Calculated properties

| Crystal | Space group | Case | Theory | Mean density of states in a window of roughly ±0.2 eV centred on E_F [states/eV per atom] | E_strained − E_unstrained [meV per atom] | Average of the two in-plane principal stresses (tension taken as positive) [GPa] |
|---|---|---|---|---|---|---|
| trigonal As2In4NP | P3m1, No. 156 | +3% (10-10) biaxial strain, out-of-plane dimension fixed | PBEsol | 0.127 | 19.40 | 4.001 |